DFT results

Formula & Space group & Theory & Result \\
\hline
Cs2HgS2 & I4/mmm & r2SCAN+rVV10 & theoretical density 4.21 g/cc; energy above the convex hull of competing phases 30 meV atom⁻¹; energy of cohesion 2.71 eV atom⁻¹ \\
SrRhBi3 & I4mm & r2SCAN & theoretical density 9.17 g/cc; energy above the convex hull of competing phases 147 meV atom⁻¹; energy of cohesion 3.21 eV atom⁻¹; DOS(EF) 0.70 per eV per atom \\
H1 Se1 Tl1 & I4/m, No. 87 & r2SCAN & theoretical density 6.76 g/cc; energy above the convex hull of competing phases 21 meV atom⁻¹; energy of cohesion 2.55 eV atom⁻¹ \\
Ag1 K1 Sb1 & P6_3/mmc, No. 194 & PBEsol & theoretical density 4.67 g/cc; DOS(EF) 1.03 per eV per atom \\
Ba3Si4 & Immm & r2SCAN+rVV10 & theoretical density 4.42 g/cc; energy above the convex hull of competing phases 7 meV atom⁻¹; energy of cohesion 4.23 eV atom⁻¹; DOS(EF) 0.55 per eV per atom \\
As1 C1 Hf1 Ta1 & P-6m2, No. 187 & r2SCAN & theoretical density 12.47 g/cc; energy of cohesion 7.11 eV atom⁻¹; DOS(EF) 0.153 per eV per atom \\
F3 Hg1 Rb1 & P2_1/m, No. 11 & r2SCAN & theoretical density 4.53 g/cc; energy above the convex hull of competing phases 81 meV atom⁻¹; energy of cohesion 2.86 eV atom⁻¹ \\
C3 La12 Sn4 & Im-3m, No. 229 & r2SCAN & theoretical density 6.44 g/cc; DOS(EF) 0.659 per eV per atom \\